- gas-phase dissociation AsCl2(SMe) → AsCl2 + SMe: PBE0-D3(BJ)//ωB97X-D3(BJ) (remark: not checked against measurements) dissociation energy at 0 K 2.47 eV
- H at the coincidence interface of Rh(111) with two sheets of graphene, one solute atom per 0.81 nm², matched at 13:16 surface cells, rotated by 13.9°, graphene strained by -1.6% and -1.6%: rev-vdW-DF2 (remark: the same calculation in r2SCAN missed its lab check; an idealized interface, with no sites tried inside the graphene) Rice-Wang cohesion enhancement per segregant atom on the graphene fracture face (negative values indicate embrittlement) 1.86 eV
- amorphous form of InGaZnO4, Ga atom (bonded to 5 O; to 6 O without the defect; 3.74 Å from the defect) at interstitial H (charge -1; as H on metal; nearest metals Zn at 1.7 Å, Zn at 1.8 Å, In at 2.2 Å, Zn at 2.5 Å and In at 3.2 Å): r2SCAN meta-GGA (remark: such values missed their lab check; a learned potential made the glass; usually not the lowest form at this charge) quadrupole interaction constant C_Q of the ⁷¹Ga nucleus 15.7 MHz, electric-field-gradient (EFG) asymmetry η 0.58
- bare Ru(0001) surface, (1-ethyl-1,4-cyclohexadiene)(ethylbenzene)ruthenium adsorbed on a full inhibitor layer of acetic acid (bound by AcOH → C2H3O2* + ½ H2; 7.6 per nm²), simulation cell cross-section 1.57 nm²: transition-state theory on optB88-vdW//r2SCAN+rVV10 (remark: not checked against measurements; with estimated vibrations) log10 of the first-order rate constant for molecular desorption in s⁻¹ at 150 °C 12.3
- gas-phase dissociation SbMe2 → SbMe + CH3: r2SCAN-D4//ωB97X-D3(BJ) (remark: not checked against measurements) dissociation energy at 0 K 2.10 eV
- the gas-phase dissociation Ir(acac)(CO)2 → Ir(acac)(CO) + CO, acac: acetylacetonato: r2SCAN-D4//ωB97X-D3(BJ) (remark: not checked against measurements) dissociation energy at 0 K 3.22 eV
- amorphous SiO2 with 4.1 OH per 100 Å² of surface, full inhibitor layer of (3-aminopropyl)triethoxysilane (bound by APTES + H* → SiC7H18NO2* + C2H6O), 1.4 molecules per nm² in a 1.45 nm² surface cell: r2SCAN+rVV10 (remark: one patch of a glass that a learned potential made; the slab has a lower form) mean Si-O bond length to the surface 1.64 angstrom, average total Bader charge of the largest chemisorbed fragment of a molecule 0.95 e, Δμz of the cell relative to the uninhibited surface, with z along the outward normal and positive meaning positive end outward 0.56 e Å
- 4-layer stack of BN in Ab Ca Ab Bc stacking, stacking order: bottom → top, anions: uppercase: rev-vdW-DF2 with spin-orbit coupling (remark: not checked against measurements) wavefunction weight on layer 1 from the bottom at the conduction band edge Ec 5 %, wavefunction weight on layer 2 from the bottom at the conduction band edge Ec 19 %, wavefunction weight on layer 3 from the bottom at the conduction band edge Ec 39 %, wavefunction weight on layer 4 from the bottom at the conduction band edge Ec 38 %
- clean (100)-oriented MgO surface, Ga atom (bonded to 3 C, and to O of the surface) of intact adsorbed GaMe3, surface concentration Γ = 0.71 nm⁻²: PBEsol ΔSCF on r2SCAN+rVV10 geometries (remark: not checked against measurements) ΔBE(Ga 2p3/2) relative to Ga bonded to 3 C in GaMe3(g) -2.23 eV
- m-HfO2, interstitial fluorine (F_{i}), total magnetic moment 1 μB for q = 0 and 0 μB for q = -1, metastable configuration at q = -1: r2SCAN meta-GGA (remark: this method missed its lab check) acceptor ionization energy (1−/0) 1.01 eV, (1−/0) charge transition level below the CBM 3.58 eV
- ScCp2Cl* + AlI2* → ScCp2* + AlClI2* on the Al/Sc-terminated Al3Sc(111) surface: harmonic transition-state theory on RPBE//rev-vdW-DF2 log10 of the forward rate constant in s⁻¹ at 200 °C, per site at unit coverages 6.6, log10 of the forward rate constant in s⁻¹ at 300 °C, per site at unit coverages 7.7, log10 of the forward rate constant in s⁻¹ at 400 °C, per site at unit coverages 8.4, log10 of the reverse reaction rate per site in s⁻¹ at unit coverages and 300 °C 11.4
- rocksalt-phase Ga0.75Sc0.25N, O on 6.25% of anion sites, compensating cation vacancies on 2.08% of cation sites, fully relaxed, single Ga35Sc12N45O3 SQS: r2SCAN+rVV10 ECN(O) 4.8, mean bond length of oxygen atoms 2.136 angstrom
- Hf(NMe2)4 adsorbed on chlorinated rutile TiO2(110), with 2.6 terminal Cl and 2.6 bridging Cl per nm², not dissociated, surface concentration 0.87E14 cm-2: r2SCAN+rVV10 (remark: partly dissociated, with a bond stretched by over 18%; the gap nearly closes, so it's sensitive to the cell and method; at best metastable, as a reacted form is lower in r2SCAN+rVV10) adsorbate net charge from Bader analysis 0.69 e, shift in the local vacuum level above the surface upon adsorption -1.75 eV, absolute Hirshfeld spin moment of the adsorbate 0.49 Bohr magnetons
- amorphous indium-zinc oxide (1:3 In:Zn), In atom (with a share of the trapped electrons; neighbours O at 2.07, 2.12, 2.15 and 2.21 Å; nearest metal Zn at 2.84 Å; 2.03 Å from the defect) at an O vacancy (charge 0; the missing O was bonded to 2 In and 2 Zn; nearest metals Zn at 1.6 Å, In at 2.0 Å, Zn at 2.2 Å, In at 2.6 Å and Zn at 2.7 Å): r2SCAN meta-GGA (remark: a learned potential made the glass; it may ionize in a larger cell) Δns in the atomic sphere relative to the same atom without the defect 0.06
- reaction of MoO2Cl2 with N2H4 to form MoO2(NH2NH)Cl and HCl in the gas phase: CCSD(T)//ωB97X-D3(BJ) (remark: the same calculation in ωB97M-V missed its lab check on activation energies; its basis overbinds saddles with such heavy atoms, so the barrier is probably too low) 298 K activation enthalpy for the singlet channel measured from the separated-reactant asymptote 15.6 kJ mol⁻¹
- polar orthorhombic HfO2 containing Zr on 25% of the cation sites in a planar arrangement, adjacent cation planes normal to the b axis being filled in turn, mechanically free, Hf24Zr8O64 cell, monodomain, long axis as 1, polarization as 3, sign of P taken from the fluorite reference: DFT (PBEsol) (remark: not checked against measurements) stiffness coefficient C11 388 GPa, stiffness coefficient C22 394 GPa, stiffness coefficient C33 383 GPa, stiffness coefficient C23 130 GPa, stiffness coefficient C13 118 GPa, stiffness coefficient C12 153 GPa
- a-InGaZnO (In:Ga:Zn = 5:1:6), In atom (neighbours O at 2.09, 2.14, 2.19, 2.22, 2.23 and 2.25 Å; nearest metal Zn at 3.00 Å; 5.55 Å from the defect) at an O vacancy (charge +1; the missing O was bonded to 2 In and 2 Zn; nearest metals Zn at 2.0 Å, In at 2.0 Å, In at 2.1 Å, Zn at 2.2 Å and Zn at 3.1 Å): HSE06 on r2SCAN geometries (remark: not checked against measurements; a learned potential made the glass; it may ionize in a larger cell; this method's Ga and In couplings were 30 to 70% too small in two measured radicals; the isotropic part lacks core polarization; this form is never the stable one in HSE06) Fermi contact term for ¹¹⁵In 51.3 MHz, ¹¹⁵In hyperfine interaction along the principal axis of weakest coupling 50.1 MHz, principal value of A(¹¹⁵In) with the second-largest magnitude 50.2 MHz, strongest principal hyperfine coupling to the indium-115 nucleus 53.7 MHz
- the reaction W(N(CH3)2)2* + O* → W(CH3NCH2)(N(CH3)2)* + OH* on W(110): optB88-vdW//rev-vdW-DF2 (remark: this method puts whole depositions too far uphill) ΔE_rxn (species adsorbed separately) 0.71 eV
- gas-phase ion-pair formation e⁻ + Ir(acac)(CO)2 → Ir(acac)(CO)⁻ + CO⁺ + e⁻, acac: acetylacetonato: r2SCAN-D4//ωB97X-D3(BJ) (remark: not checked against measurements) thermochemical onset at 0 K 15.38 eV
- CHCCCHCHC adsorbed on Ir(211) precovered with 5.5 O per nm², 1.09 nm² cell: r2SCAN+rVV10//rev-vdW-DF2 (remark: the same calculation in rev-vdW-DF2 missed its lab check on clean surfaces) ΔE_form (ref. CH4(g) and H2(g)) 7.65 eV, shift in adsorption energy vs. the clean surface (positive if weaker) 1.41 eV
- reaction CH3C(CH2)N* + O* → CH3C(CH)N* + OH* on the Mo(110) surface: RPBE//rev-vdW-DF2 (remark: not checked against measurements) ΔE_rxn (species adsorbed separately) 0.72 eV
- Al2O3 in No. 167, corundum phase, under uniaxial tensile stress in the [0001] direction: r2SCAN meta-GGA (remark: not checked against measurements; approximate; only a few wavevectors were tested) true stress at the onset of the first instability (elastic) 56.9 GPa, tensile ε_eng at instability onset 13.9 %
- β-Si3N4(0001) with 6.0 NH2 and 6.0 NH per nm², recoil ejection of NH from the surface, kick along the outward normal to the group NH as a whole, which has 2 N-Si bonds to the surface and whose N lies 2.35 Å below the highest atom, 1.50 nm² cell at 0 K, one trajectory after a recoil of 11.26 eV: r2SCAN molecular dynamics magnetic moment summed over the atomic spheres of the NH at 4.62 fs 0.00 Bohr magnetons, magnetic moment summed over the atomic spheres of the NH at 10.01 fs 0.00 Bohr magnetons, magnetic moment summed over the atomic spheres of the NH at 16.68 fs 0.35 Bohr magnetons, magnetic moment summed over the atomic spheres of the NH at 25.04 fs 0.80 Bohr magnetons, magnetic moment summed over the atomic spheres of the NH at 35.51 fs 0.90 Bohr magnetons, magnetic moment summed over the atomic spheres of the NH at 50.56 fs 1.03 Bohr magnetons
- C-substituted Si3Ge (P-4m2, 12.5% of the Ge sublattice, dopant concentration 1.5×10²¹ cm⁻³), ordered alloy, periodic dopants in charge state q = 0, undoped lattice parameters from r2SCAN, w/o SOC: LAK on r2SCAN geometries (remark: not checked against measurements) energy of the conduction valley at 0.33 of the way from Γ to Z relative to the band edge (undoped host) 0.156 eV, change on doping in the energy of the conduction valley at 0.33 of the way from Γ to Z relative to the band edge 0.012 eV